formula & space group & case & functional & remark & result \\
\hline
Pt & No. 225 & pure shear stress on the (001) plane in the [100] direction & r²SCAN & a lower, probably false magnetic state was set aside & min. Pt-Pt distance at max. stress (neighbors defined at zero strain) 2.74 Å; maximum Pt-Pt distance at maximum stress among pairs that are neighbors at zero strain 2.88 Å \\
Pt$_5$P$_2$ & No. 15 & - & rev-vdW-DF2 & - & minimum Pt-Pt distance 2.779 Å; nearest P–Pt separation 2.320 Å \\